Calculated properties

sphalerite zinc selenide, Mn replacing Zn, with the pure elements as reservoirs by HSE06 (remark: a hybrid suits this metal reservoir poorly; not checked against measurements) -> formation energy with the Fermi level at midgap -0.77 eV, equilibrium charge state for a mid-gap Fermi level 0.00 e, defect formation energy ΔHD,q (q = 0, EF = EV) -0.77 eV
rhombohedral PZT 50/50 (Pb2ZrTiO6) (R3m, rhombohedral), Bi replacing Ti, with the pure elements as reservoirs by HSE06 (remark: a hybrid suits this metal reservoir poorly; not checked against measurements) -> formation energy with the Fermi level at midgap 7.82 eV, equilibrium charge state for a mid-gap Fermi level -1 e, defect formation energy ΔHD,q (q = +1, EF = EV) 6.24 eV, defect formation energy ΔHD,q (q = -1, EF = EV) 9.78 eV
rhombohedral bismuth selenide, Mg replacing Bi, with the pure elements as reservoirs by HSE06 (remark: not checked against measurements) -> formation energy with the Fermi level at midgap -1.59 eV, equilibrium charge state for a mid-gap Fermi level -1 e, defect formation energy ΔHD,q (q = -1, EF = EV) -1.17 eV
monoclinic arsenic triselenide (P21/c, monoclinic), Nb replacing As, on the 4e site with 3 Se neighbours at a mean 2.43 Å, with the pure elements as reservoirs by r²SCAN+rVV10 with HSE06 band edges (remark: not checked against measurements) -> formation energy with the Fermi level at midgap -0.15 eV, equilibrium charge state for a mid-gap Fermi level 0.00 e
InAl3P4 (P-43m), Gd on In's site, an ordered alloy, with the pure elements as reservoirs by r²SCAN with HSE06 band edges (remark: the guest's 4f shell is frozen; not checked against measurements) -> formation energy with the Fermi level at midgap -0.72 eV, equilibrium charge state for a mid-gap Fermi level 0.00 e
wurtzite beryllium oxide (P63mc, hexagonal), Fe interstitial, with the pure elements as reservoirs by rev-vdW-DF2 with HSE06 band edges (remark: a lower state may be missing; not checked against measurements) -> formation energy with the Fermi level at midgap 9.47 eV, equilibrium charge state for a mid-gap Fermi level 1 e
zinc-blende ZnS (F-43m), Re on Zn's site, with the pure elements as reservoirs by rev-vdW-DF2 with HSE06 band edges (remark: not checked against measurements) -> formation energy with the Fermi level at midgap 4.23 eV, equilibrium charge state for a mid-gap Fermi level 1 e
CaF2 (Fm-3m), interstitial Pd, with the pure elements as reservoirs by rev-vdW-DF2 with HSE06 band edges (remark: a lower state may be missing; not checked against measurements) -> formation energy with the Fermi level at midgap 4.80 eV, equilibrium charge state for a mid-gap Fermi level 1 e